{"formula": "reaction Rh(cyclo[CH2CH2CHCHCH2CHCHCH])(Cp)* → Rh(Cp)* + cyclo[CH2CH2CHCHCH2CHCHCH]* on Rh(100)", "xc": "rev-vdW-DF2", "remark": "this method missed its lab check; an adsorbate's ring lies on the surface, and has nearly left its metal; close to its periodic image, so may depend on the cell's size; DFT didn't follow the whole path; an earlier saddle may be higher", "activation barrier from the adsorbed reactant [eV]": 0.53}
{"formula": "MoO2I2* → MoOI2* + O* on Mo(110) already carrying 3.6 × 10¹⁴ C2H5/cm²", "case": "slab area 1.12 × 10⁻¹⁴ cm² per cell", "xc": "r2SCAN+rVV10//rev-vdW-DF2", "remark": "the same calculation in rev-vdW-DF2 missed its lab check on clean surfaces' barriers; the layer rearranges into a higher form than its reference, and a lower one may exist", "activation barrier from the adsorbed reactant [eV]": 0.56, "energy of the transition state relative to the gas-phase reactant [eV]": -5.12, "energy of the transition state less that on the clean surface, both relative to the gas [eV]": 1.43}
{"formula": "Co(CO)3(NO)* → Co(CO)3* + NO* over CoSi(100) terminated by Co and Si, I precoverage 4.3 nm⁻²", "case": "slab area 1.17 × 10⁻¹⁴ cm² per cell", "xc": "optB88-vdW//rev-vdW-DF2", "remark": "the same calculation in rev-vdW-DF2 missed its lab check on clean surfaces' barriers; the surface itself rearranges; an adsorbed state may be short-lived", "activation barrier from the adsorbed reactant [eV]": 0.57}
{"formula": "CF2* dissociation to CF* + F* at the (111) surface of platinum", "xc": "r2SCAN+rVV10//rev-vdW-DF2", "remark": "the same calculation in rev-vdW-DF2 missed its lab check", "activation barrier from the adsorbed reactant [eV]": 0.73}